Simulation summary

Crystal & Space group & System & Theory & Electric quadrupole interaction constant eQV_zz/h of O-17 [MHz] & Voronoi spin population of the atom [electrons] \\
\hline
α-Al$_2$O$_3$ & - & ($\mathrm{Ca_{Al}}$–$\mathrm{Mg_{Al}}$) defect complex, charge -1, spin 1/2, about C1 symmetry, nucleus: O with 3 Al at 1.85 to 1.97 Å and 1 Mg at 2.21 Å, 2.16 Å from the atom with the most spin & r²SCAN on HSE06 geometries & -6.24 & 0.408 \\
monoclinic HfO$_2$ & P2$_1$/c, monoclinic & ($\mathrm{S_{O}}$–$\mathrm{Cu_{i}}$) defect complex, charge +2, spin 1/2, on the O site with 3 Hf at a mean 2.08 Å, about C1 symmetry, nucleus: O with 1 Cu at 1.93 Å and 3 Hf at 2.12 to 2.26 Å, 1.93 Å from the atom with the most spin & r²SCAN on HSE06 geometries & -3.76 & 0.089 \\